Co5 Ir5 Ru2 (space group P3m1) | PET-OMat-S (machine-learned potential) | C44: 99.82 GPa | Hill-averaged Poisson ratio: 0.275 | longitudinal acoustic velocity (polycrystalline average): 5.167 km/s | transverse elastic wave velocity in the polycrystal: 2.878 km/s | θ_D^el: 405.0 K